MnCu$_{2}$SiTe$_{4}$ (I-42m, #121), calculated at 300 K; r²SCAN+rVV10; lattice component of thermal conductivity (κ$_{l}$): 6.3 W/m·K; lattice thermal conductivity without isotope scattering: 6.4 W/m·K; phonon thermal conductivity κ$_{ph}$ in grains of size 100 nm: 3.0 W/m·K; lattice thermal diffusivity: 4.3 mm²/s; volumetric heat capacity at constant volume: 1.46 MJ/(m³ K); heat-capacity-weighted relative anharmonic linewidth (% of phonon frequency): 1.3
Bi$_{2}$BaO$_{4}$ (C2/m, #12), n-type carriers; r²SCAN with spin–orbit coupling; thermoelectric power at 600 K and a carrier density of 1e+18 cm⁻³: -603 uV/K; thermoelectric power at 600 K and a carrier density of 1e+19 cm⁻³: -405 uV/K; thermoelectric power at 600 K and a carrier density of 1e+20 cm⁻³: -212 uV/K; thermoelectric power at 600 K and a carrier density of 1e+21 cm⁻³: -49 uV/K
AgScTe2 (R3m); r²SCAN+rVV10 and r²SCAN (remark: signs depend on the cell's orientation); piezoelectric stress constant (e$_{15}$): 0.13 C/m2; piezoelectric stress constant (e$_{22}$): -0.21 C/m2; piezoelectric stress constant (e$_{31}$): 0.17 C/m2; piezoelectric stress constant (e$_{33}$): -0.15 C/m2
gallium(III) antimonide-I, calculated at 600 K; r²SCAN+rVV10; cubic-to-harmonic force ratio in percent at classical thermal displacements: 25; percentage share of four-phonon interactions in the scattering of heat-conducting phonons: 33; percentage contribution of tunneling to thermal conductivity: 1